DFT results

crystal  space group  system  theory  remark  result
VRh6Ga  P4/mmm, No. 123  iridium dopant on a rhodium site (next to 8 Rh and 4 V), substitution level 1/24  PBEsol  -  density of states N(E) averaged over approximately E_F ± 0.4 eV 0.896 states/eV per atom
SrZn5  P6/mmm  K substituting for Sr, 1 in 6  r²SCAN+D3(BJ)  -  density of states N(E) averaged over approximately E_F ± 0.4 eV 0.358 states/eV per atom
ScZrSnC  P-3m1, No. 164  niobium dopant on a scandium site, substitution level 1/8  HSE06  doubtful: the average over energy may be far from the value at the Fermi level itself, and can even change the other way  density of states N(E) averaged over approximately E_F ± 0.4 eV 0.340 states/eV per atom
Ni8Au  I4/mmm, No. 139  palladium dopant on a nickel site (next to 2 Au and 10 Ni), 12.5% Pd doping  r²SCAN+rVV10  -  density of states N(E) averaged over approximately E_F ± 0.4 eV 1.096 states/eV per atom; electron spin polarization in an energy window around E_F -73.56 %; net magnetic moment of the simulation cell (spin only) 5.711 Bohr magnetons; largest single-site spin moment (m_max) 0.858 Bohr magnetons
Cu5Au3In  Imm2, No. 44  -  LDA  -  density of states N(E) averaged over approximately E_F ± 0.4 eV 0.306 states/eV per atom
Nb8CN3  P-3m1, No. 164  neutral nitrogen vacancy (site 1 of 2), 48-atom supercell  PBEsol  -  density of states N(E) averaged over approximately E_F ± 0.4 eV 0.512 states/eV per atom
NbMo3Al2C2  P3m1, No. 156  silicon dopant on an aluminum site (next to 6 Al, 3 Mo and 3 Nb), substitution level 1/8  r²SCAN  -  density of states N(E) averaged over approximately E_F ± 0.4 eV 0.513 states/eV per atom
BaPd6Sb4  P-6m2, No. 187  -  r²SCAN+D3(BJ)-ATM  -  density of states N(E) averaged over approximately E_F ± 0.4 eV 0.456 states/eV per atom